AM05 run on YFe4Sn6, (001) film, about 9 Å thick (on the ordered crystal's own axes), with Si for the outermost Sn finished: work function = 4.75 eV